At the r2SCAN ΔSCF on r2SCAN+rVV10 geometries level, a surface Hf atom (bonded to 7 O and F; 5.5 Å below the adsorbate-free surface's top heavy atom) beside intact adsorbed InMe3 on monoclinic HfO2 (-111) surface after fluorination (18.3 × 10¹⁴ F atoms/cm²) (adsorbate coverage of 0.76 per nm²) (remark: its lab check passed, but had no case like this; the surface is metastable, as it has a lower form; partly dissociated, with a bond stretched by over 18%; its calibration, in a metal, may not carry over; at best metastable, as a reacted form is lower; a bond of the surface opens; less sure for a transition metal in a compound) shows a Hf 4f7/2 binding energy (referenced to the vacuum level of the adsorbate-free surface, calibrated to one measured line) of 23.85 eV.